First-principles data

cubic InPt2Ti (Fm-3m)
functional: LDA
formation energy: -0.68 eV/atom